DFT-r2SCAN run on amorphous indium gallium zinc oxide (In:Ga:Zn = 5:1:6 in atomic ratio) with interstitial hydrogen, mean over sites, Fermi level at the conduction band minimum, against ½H2 (remark: a learned potential made the glass; not checked against measurements) finished: E_form, charge state +1 = -1.08 eV, E_form at charge -1 (only hydride sites included at charge -1) = 1.32 eV